First-principles data

1. AuBa2Cu (Amm2): PET-MAD-S 1.6 (machine-learned potential) bulk modulus 29 GPa
2. Pb7SnSe8 (P4/mmm): PBEsol bulk modulus 54 GPa
3. ZnHg3Se2STe (Pm): PET-OMat-S (machine-learned potential) bulk modulus 43 GPa
4. In2SSn (R-3m): PET-MAD-S 1.6 (machine-learned potential) bulk modulus 45 GPa
5. Cu2Al2SO3 (Pm): PBEsol bulk modulus 138 GPa
6. HfLi2O6W (R-3): PET-OMAD-S (machine-learned potential) bulk modulus 137 GPa
7. ordered In0.6Al0.4As0.6Sb0.4 (R3m): PET-OMat-S+D3(BJ) (machine-learned potential) bulk modulus 53 GPa
8. AlBiS3 (P21/m): PBEsol bulk modulus 43 GPa
9. ordered Ti1.5Hf0.5In (P4/mmm): PBEsol bulk modulus 109 GPa
10. Ag2BGaSe3Te (P1): PET-OMAD-S+D3(BJ) (machine-learned potential) bulk modulus 60 GPa
11. BLiS4Si (I-4): SevenNet-l3i5 (machine-learned potential) bulk modulus 43 GPa
12. MgSr4Te5 (R-3m): PET-OMAD-S (machine-learned potential) bulk modulus 37 GPa
13. KRhSe2 (R-3m): MACE-MPA-0 (machine-learned potential) bulk modulus 52 GPa
14. Ca2H5Ir (I4mm): PET-OMAD-S (machine-learned potential) bulk modulus 52 GPa
15. AlN3ScY (P-3m1): PBEsol bulk modulus 203 GPa
16. MgSe2 (Pnnm): PBEsol bulk modulus 53 GPa
17. SiSrY (P4/nmm): MACE-MPA-0 (machine-learned potential) bulk modulus 37 GPa
18. BaBiO6Pd (P312): MACE-MPA-0 (machine-learned potential) bulk modulus 74 GPa
19. CHfSiTi (Pmn21): PET-MAD-S 1.6 (machine-learned potential) (remark: doubtful: it relaxed to a cell whose proportions differ from the given one's by over 8%) bulk modulus 128 GPa
20. CaSc2Au3 (P4/mmm): PBEsol bulk modulus 89 GPa
21. NiAuSn4 (P4/mmm): PBEsol bulk modulus 85 GPa
22. BaKO6Ti2 (Pmm2): PBEsol bulk modulus 125 GPa
23. chalcopyrite CuGaTe2 (I-42d): PET-OMAD-S (machine-learned potential) bulk modulus 53 GPa [experiment: bulk modulus 44 GPa (chalcopyrite)]
24. ordered Zn0.5Cd0.5Se0.75Te0.25 (Pm): PET-OMat-S (machine-learned potential) bulk modulus 44 GPa
25. ordered Cd0.5Hg0.25Zn0.25Te0.25Se0.5S0.25 (Pm): BEEF-vdW bulk modulus 41 GPa
26. Li3Nb4 (P6/mmm): MACE-MPA-0 (machine-learned potential) (remark: doubtful: the cell is unstable against strain in DFT) bulk modulus 82 GPa
27. Cs2NaTaTe4 (I-42m): PBEsol bulk modulus 13 GPa
28. Al2Cd3InY6 (Immm): PBEsol bulk modulus 66 GPa
29. CdGe2PdY (I-4m2): PBEsol bulk modulus 103 GPa
30. CdLa2O2 (I4/mmm): PET-OMat-S (machine-learned potential) bulk modulus 48 GPa
31. Na2InScS4 (P-3m1): HSE06 bulk modulus 54 GPa
32. Mg2Cd2HgTe5 (R3m): PBEsol bulk modulus 39 GPa